{"formula": "LaIrSn3", "sg": "I4mm", "case": "(100) slab, 11.9 Å slab", "xc": "optB88-vdW", "near-Fermi-level density of states (DOS, window half-width ≈ 0.2 eV) [states/eV per atom]": 0.397}
{"formula": "CaZn2Si2", "sg": "I4/mmm", "case": "(100) slab, 8.3 Å slab", "xc": "HSE06", "remark": "doubtful", "near-Fermi-level density of states (DOS, window half-width ≈ 0.2 eV) [states/eV per atom]": 0.260}
{"formula": "MgHfZrPd", "sg": "P4mm", "xc": "MGGAC", "near-Fermi-level density of states (DOS, window half-width ≈ 0.2 eV) [states/eV per atom]": 0.505, "⟨v_F⟩ [10⁵ m/s]": 4.970}
{"formula": "Fe3Co4", "case": "film with its surfaces parallel to the (001) planes, t_film ≈ 10 Å, surface ∥ parent {100}_cubic, outermost Co → Mn", "xc": "HSE06", "near-Fermi-level density of states (DOS, window half-width ≈ 0.2 eV) [states/eV per atom]": 0.234, "spin polarization around the Fermi energy [%]": -5.23, "max. atomic spin moment m_s [Bohr magnetons]": 4.012}
{"formula": "Ti4InSiC2", "sg": "P-6m2", "case": "(11-20) surface, 7.7 Å film", "xc": "r²SCAN+SOC", "near-Fermi-level density of states (DOS, window half-width ≈ 0.2 eV) [states/eV per atom]": 0.520}
{"formula": "LaZn2As2", "case": "film with its surfaces parallel to the (10-11) planes, thickness: approx. 10 Å, indexing: ordered cell, substitution: Mg for outermost Zn", "xc": "PBEsol", "near-Fermi-level density of states (DOS, window half-width ≈ 0.2 eV) [states/eV per atom]": 0.451}
{"formula": "Zr3Te", "case": "film with its surfaces parallel to the (110) planes, ~10 Å thick", "xc": "LDA (VWN)", "near-Fermi-level density of states (DOS, window half-width ≈ 0.2 eV) [states/eV per atom]": 1.135}
{"formula": "ScPdAu4", "sg": "C2/m", "xc": "v2-sregTM", "near-Fermi-level density of states (DOS, window half-width ≈ 0.2 eV) [states/eV per atom]": 0.442}
{"formula": "Sc3In2Se6", "case": "(010) film, about 12 Å thick (on the ordered crystal's own axes), with Ga for the outermost In", "xc": "r²SCAN", "near-Fermi-level density of states (DOS, window half-width ≈ 0.2 eV) [states/eV per atom]": 0.234}
{"formula": "CuAu5Sn4", "sg": "I4", "xc": "N12", "near-Fermi-level density of states (DOS, window half-width ≈ 0.2 eV) [states/eV per atom]": 0.421}
{"formula": "CaPdMnGe2", "sg": "I-4m2", "case": "(100) slab, 6.2 Å slab", "xc": "HSE06", "near-Fermi-level density of states (DOS, window half-width ≈ 0.2 eV) [states/eV per atom]": 0.307, "spin polarization around the Fermi energy [%]": 44.27, "max. atomic spin moment m_s [Bohr magnetons]": 4.197}
{"formula": "VPt8", "sg": "I4/mmm", "case": "(110) surface, 11.7 Å film", "xc": "r²SCAN", "near-Fermi-level density of states (DOS, window half-width ≈ 0.2 eV) [states/eV per atom]": 1.036}
{"formula": "Rh4Co", "sg": "C2/m", "case": "(001) surface, 5.6 Å film", "xc": "PBEsol", "near-Fermi-level density of states (DOS, window half-width ≈ 0.2 eV) [states/eV per atom]": 1.996, "spin polarization around the Fermi energy [%]": -1.39, "max. atomic spin moment m_s [Bohr magnetons]": 1.520}
{"formula": "Cu2P", "sg": "Fm-3m", "case": "(111) slab, 9.4 Å slab", "xc": "LDA", "near-Fermi-level density of states (DOS, window half-width ≈ 0.2 eV) [states/eV per atom]": 0.529}
{"formula": "MgAu2AgAl2", "sg": "P-3m1", "case": "(11-20) slab, 9.0 Å slab", "xc": "PBEsol", "remark": "doubtful", "near-Fermi-level density of states (DOS, window half-width ≈ 0.2 eV) [states/eV per atom]": 0.368}
{"formula": "HfTaC2", "sg": "P4/nmm", "case": "(100) slab, 6.4 Å slab", "xc": "LDA", "near-Fermi-level density of states (DOS, window half-width ≈ 0.2 eV) [states/eV per atom]": 0.448}